First-principles data

[B3LYP-D4/C-PCM] first intermediate in the aqueous cleavage of the Ge-H bond of Ge(GeH3)(OH)2-H (a cluster model of germanium) by F⁻, 3 further explicit waters, etchant at 1 mol/L, associative path; at this point: adduct: Ge-H distance (bond to the leaving group) = 1.540 Å, Ge-F distance (new bond) = 2.114 Å, angle between the new bond and the bond to the leaving group = 85 degrees
[HSE06 on r2SCAN+rVV10 geometries] free-standing (010) slab of polar orthorhombic (Pca21) ZrO₂ with 6 cation layers, ε_biaxial = +3%, bare slab, polar axis ∥ [001] (remark: not checked against measurements): energy of the equally strained crystal that it was cut from relative to the bulk monoclinic (P21/c) phase without strain = 131.3 meV per cation
[RPBE on rescaled rev-vdW-DF2 geometries] B in place of one W atom 1.5 Å below the W(100) surface, B relaxes off the site (remark: the same calculation in rev-vdW-DF2 missed its lab check on pure metals): substitution energy (B taken from gaseous BH3 minus 3/2 H2, W returned to solid W) = -0.28 eV, segregation energy (from the like site 4.6 Å deep, negative if this site is favored) = -2.39 eV
[RPBE ΔSCF on r2SCAN+rVV10 geometries] Mo(110), with half a layer of O in threefold hollows (2×1), C atom (in C2H5O; bonded to 3 H and C) of reacted SiMe3(OEt) (split into C3H9Si (on O) and C2H5O (on Mo)), coverage 0.89 per nm² (remark: its lab check passed, but had no case like this; other products may be lower): core-level C 1s binding energy (from the Fermi level, calibrated to one measured line) = 285.05 eV
[transition-state theory on ωB97M-V//r2SCAN+rVV10] amorphous Si₃N₄ surface with 4.3 NH₂ nm⁻² and 4.3 NH nm⁻², reaction N-H* + Ru(tmm)(CO)3 → N-Ru(CO)3(tmm·H)* (Ru(tmm)(CO)3 = tricarbonyl(trimethylenemethane)ruthenium) at a full inhibitor layer of dichlorodimethylsilane (bound by SiMe2Cl2 + H* → SiC2H6Cl* + HCl; 2.6 per nm²), 1.16 nm² periodic slab, gas held at 10 Pa (remark: not checked against measurements; from a constrained structure, not a true saddle; its edge-sharing tetrahedra may be unusually reactive; one patch of a glass that a learned potential made; the slab has a lower form; with estimated vibrations): Arrhenius activation energy of the reaction from the adsorbed state (250 °C) = 2.52 eV, log10 of the rate constant of the reaction from the adsorbed state in s⁻¹ (250 °C) = -11.1, log10 of the reverse rate constant in s⁻¹ (250 °C) = 12.2, log10 of the forward rate per site in s⁻¹, ignoring the reverse reaction (250 °C) = -19.7
[r2SCAN ΔSCF] HfZrO₄ [#7], Si_Hf-Oᵢ pair, polar orthorhombic phase, Hf and Zr in alternate (001) planes, charge +2, on the O site with 2 Hf at 2.13 to 2.25 Å and 2 Zr at 2.13 to 2.26 Å, atom: Si with 4 O at 1.63 to 1.74 Å, part of the defect (remark: such values missed their lab check; the frozen core may make Si's shifts 10 to 20% too large): core-level Si 2p binding-energy shift (relative to Si on Hf's site at charge 0) = 0.36 eV, initial-state part of the Si 2p shift (relative to Si on Hf's site at charge 0) = 0.40 eV, final-state (screening) part of the Si 2p shift (relative to Si on Hf's site at charge 0) = -0.04 eV
[RPBE] atomic F adsorbed on bare Ir(111), coverage 0.98 per nm² (remark: the same calculation in r2SCAN+rVV10 missed its lab check): adsorption energy (negative if bound) = -3.18 eV, adsorption energy (against half a free F2 molecule) = -2.19 eV
[transition-state theory on optB88-vdW//r2SCAN+rVV10] bare NiSi(010) surface, indexed in Pnma with b as the shortest axis, reaction [C6H5N]H* + HfCl4 → [C6H5N]HfCl3* + HCl at a full inhibitor layer of aniline (bound by aniline → C6H6N* + H*; 2.7 per nm²), 1.13 nm² periodic slab, gas held at 10 Pa (remark: not checked against measurements; from a constrained structure, not a true saddle; the slab has a lower form; with estimated vibrations): Arrhenius activation energy of the reaction from the adsorbed state (250 °C) = 2.01 eV, log10 of the rate constant of the reaction from the adsorbed state in s⁻¹ (250 °C) = -6.3, log10 of the reaction probability per collision (250 °C) = -13.4
[ωB97X-D3(BJ)] gaseous TaCl3I⁻, triplet, anion of: trichloroiodotantalum: Hirshfeld charge on the Ta atom = 0.27 e, Hirshfeld charge on each Cl atom = -0.31 e, Hirshfeld charge on the I atom = -0.33 e, Hirshfeld spin population on the Ta atom = 1.57, Hirshfeld spin population on each Cl atom = 0.10, Hirshfeld spin population on the I atom = 0.13
[r2SCAN] IrTe₂ [#12], r²SCAN geometry, b < c < a setting: mean Fermi velocity = 5.10 ×10⁵ m/s
[HSE06 + Boltzmann transport with a constant relaxation time] SrPd₅ [#191], DFT-r2SCAN optimised crystal structure (remark: the same calculation in r2SCAN missed its lab check on Hall coefficients for a constant mean free path; the mean Hall coefficient's sign depends on the scattering that is assumed): ordinary weak-field Hall coefficient at 295 K (negative if electron-like) (field along a) = -1.90 ×10⁻¹⁰ m³/C, ordinary weak-field Hall coefficient at 295 K (negative if electron-like) (field along c) = 0.969 ×10⁻¹⁰ m³/C, ordinary weak-field Hall coefficient at 295 K (negative if electron-like) (averaged over directions) = -0.946 ×10⁻¹⁰ m³/C
[r2SCAN+rVV10//rev-vdW-DF2] the reaction SiCl2F2* → SiCl2F* + F* on Si-terminated NbSi2(10-12) (remark: the same calculation in rev-vdW-DF2 missed its lab check): activation barrier from the adsorbed reactant = 0.92 eV, energy of the transition state relative to the gas-phase reactant = 0.58 eV
[r2SCAN + one-dimensional multiphonon theory with HSE06 coupling] m-HfO₂, C_O, 4-coordinate O site, mean O–Hf bond length 2.20 Å, spin-only moments 0 μB (charge 0) and 1 μB (charge -1) (remark: one charge is never the lowest (negative U); the spin is unsure; a lower electronic state was found; the carrier changes its orbital on the way; one vibration describes it poorly; from an extrapolated curve; near or past the s-wave limit, so it only shows fast capture; such values missed their lab check badly, and real capture can be far faster): direct multiphonon capture cross-section at 300 K (electron capture at charge 0) = 6.9e-15 cm²
[r2SCAN+rVV10] Nb(110) with 0.8 Cl per nm² on its terrace, etch step *NbCl2 + *Cl → NbCl3(g) (the Nb is an adatom, and takes Cl from the terrace), 1.23 nm² cell (remark: the open-shell product is less sure): zero-point correction to the reaction energy (to the separated products) = -0.04 eV
[rev-vdW-DF2] C54-TiSi₂(111) slab with one N atom substituted at the Ti site 4.7 Å below its Si-terminated surface, c > b > a cell setting, N does not stay on the site when relaxed (remark: this method missed its lab check on pure metals; the clean surface is partly reconstructed): substitution energy (N taken from gaseous NH3 minus 3/2 H2, Ti returned to solid Ti) = 4.25 eV
[PBEsol ΔSCF on r2SCAN+rVV10 geometries] Ru(0001)-p(2×2)-O (θ = 1/4, hcp sites), N atom (in H3N2; bonded to H and N, and to 2 Ru of the surface) of the adsorbed product of the step N2H4 → NHNH2* + H* (N2H4 dissociates at a bond to H), surface coverage 0.99 nm⁻² (remark: not checked against measurements; the product may have lower forms): core-level N 1s binding-energy shift (relative to N bonded to 2 H and N in gaseous N2H4, after adding the adsorbate-free surface's work function) = -1.18 eV